Computed values

| Formula | Space group | Method | Magnetic moment [μB/atom] |
|---|---|---|---|
| LuAuGe | P6_3mc, no. 186 | DFT-r2SCAN | 0.00 |
| LaIrSi2 | Cmcm | DFT-PBE | 0.00 |